| compound | symmetry | case | functional | remark | result |
|---|---|---|---|---|---|
| isolated neutral Y–Xe atom pair | - | lowest electronic state found, relative to the separate atoms | scalar-relativistic LDA | not checked against measurements | pair potential V(r) at r = 3.75 Å -0.108 eV |
| monoclinic ZrO2 | P21/c | (N_{O} + H_{i}) complex, in its lowest form at each charge | DFT-HSE06 | not checked against measurements | variation in defect formation energy with Fermi level at the top of the valence band, charge state +2, isotropic volume change of -1.5% 57 meV; variation in defect formation energy with Fermi level at the top of the valence band, charge state +2, isotropic volume change of +1.5% -78 meV; change in defect formation energy at -2% biaxial strain in the (001) plane for charge state +2, with the Fermi level at the VBM -58 meV; change in defect formation energy at +2% biaxial strain in the (001) plane for charge state +2, with the Fermi level at the VBM -76 meV; formation energy change ΔE_form at the VBM for defect charge +2 (uniaxial stress ∥ [100], -1% strain) -23 meV; formation energy change ΔE_form at the VBM for defect charge +2 (uniaxial stress ∥ [100], +1% strain) 22 meV |
| O-deficient, Be-doped monoclinic HfO2 (P21/c), 3.12% of cation sites holding Be and 1.56% of O sites empty for charge neutrality | - | clamped to the polar phase's (001) plane at +2% biaxial strain, in its own lowest orientation, one quasi-random Hf31BeO63 cell | r²SCAN+rVV10 | - | cell volume normalised by the number of cation sites 34.41 Å^3; mean of the two in-plane normal stresses (positive in tension) 0.8 GPa |
| ordered Ga0.125Al0.875N | Cm | W_{i} center, an ordered alloy | DD-RSH-CAM | a lower state may be missing; spin-orbit coupling matters here, and is left out; less sure for a partly filled d or f shell; this method missed its lab check | (1+/2+) defect level above the top of the valence band 3.65 eV; (1+/2+) defect level below the bottom of the conduction band 2.34 eV; (0/1+) defect level above the top of the valence band 4.34 eV; (0/1+) defect level below the bottom of the conduction band 1.65 eV |
| dried amorphous SiO2, with strained, exposed Si and 1.4 free OH per nm² | - | reaction O-H* + Ru(tmm)(CO)3 → O-Ru(CO)3(tmm·H)* (Ru(tmm)(CO)3 = tricarbonyl(trimethylenemethane)ruthenium) at a full inhibitor layer of aniline (bound by aniline → C6H6N* + H*; 1.4 per nm²), less one molecule per cell,, 1.45 nm² cell | rev-vdW-DF2//r²SCAN+rVV10 | not checked against measurements; one patch of a glass that a learned potential made; the slab has a lower form | transition-state energy relative to the separated reactants 0.47 eV; Ea from the adsorbed state 1.03 eV; increase in TS energy caused by the inhibitor, relative to the uninhibited surface, each at its best site 0.19 eV; reaction energy from the separated reactants to the adsorbed products -0.77 eV |
| Cl at an interstitial site in low-density amorphous InGaZnO4, ρ = 5.53 g cm⁻³ | - | charge -1, as a chloride ion, with Cl bonded to Zn at 2.30 Å, Zn at 2.51 Å, In at 2.77 Å | DFT-r2SCAN | a learned potential made the glass | highest harmonic LVM wavenumber of the defect in a rigid host 262 cm⁻¹; Bader charge on that Cl atom -0.67 e |
| GaP | - | Ge_{P} center, charge -1, no free-carrier scattering, 1e20 defects/cm³ | PBEsol (partly with r²SCAN force constants) + T-matrix and Boltzmann transport | the same calculation in r2SCAN missed its lab check on dopants that give free carriers; the defect's scattering is probably a little low | phonon heat conductivity at a temperature of 200 K 79.7 W/(m·K); phonon heat conductivity at a temperature of 400 K 40.4 W/(m·K); phonon heat conductivity at a temperature of 600 K 27.0 W/(m·K) |
| O interstitial in 2:1:1 (In:Ga:Zn) amorphous In-Ga-Zn oxide | - | at a site where it rests at charge 0 as a peroxide ion, with O bonded to Ga at 2.05 Å, In at 2.49 Å, In at 2.60 Å, and O bonded to In at 2.15 Å, In at 2.21 Å | DFT-r2SCAN | a learned potential made the glass; not checked against measurements, and a related check on crystals missed; the RPA puts such levels lower in energy; one site in one model; includes a lasting rearrangement of the glass | (2-/0) defect level below the bottom of the conduction band 0.65 eV |
| adlayer of cod on Al-terminated θ-CuAl2(001) | - | 1.46 nm² cell, cod: 1,5-cyclooctadiene | rev-vdW-DF2 | not checked against measurements; the surface itself rearranges; a forced packing, past saturation | average E_ads at 4.1 adsorbates/nm², negative for exothermic adsorption -0.38 eV; average E_ads at 4.8 adsorbates/nm², negative for exothermic adsorption 0.77 eV |
| PdSrAs | P63/mmc | r2SCAN structure | DFT-PBEsol | - | ρ₀λ product along a (constant mean free path approximation) 11.3 ×10⁻¹⁶ Ω m²; (ρ₀λ)_c, constant mean free path 61.6 ×10⁻¹⁶ Ω m²; resistivity times electron mean free path (same λ for all states, from the directional mean of the conductivity) 15.5 ×10⁻¹⁶ Ω m² |
| surface dissociation step C2H4* + * → CH2CH* + H* on N/Ti-terminated TiN(100) | - | - | optB88-vdW//rev-vdW-DF2 | the same calculation in rev-vdW-DF2 missed its lab check | activation energy from the adsorbed reactant 1.46 eV; energy of the activated complex relative to the reactant in the gas phase 0.96 eV |
| one Li atom inserted into a silicon-rich a-SiN:H network containing 13% hydrogen | - | charge +1, mean over cells' lowest sites | DFT-r2SCAN | this method missed its lab check; the glass is a bond-switching model | d_min(Li–X), X = any neighbouring atom 2.02 Å |